First-principles data

crystal & space group & functional & result \\
\hline
Y2P4O13 & C2221 & r²SCAN shifted to the HSE06 gap & onset of direct absorption at 1 per μm 8.22 eV; computed onset above band gap 0.61 eV; onset of direct absorption at 10 per μm 8.40 eV; direct absorption at 589 nm 0.00 per μm; efficiency of an ideal solar cell 0.5 μm thick by direct absorption 0.0 % \\
tetragonal AlZnCu4TiSc & P4/mmm & DFT (r2SCAN) & colour CIELAB (L*) 71; colour CIELAB (a*) 4; colour CIELAB (b*) 3; colour CIELAB (C*) 6 \\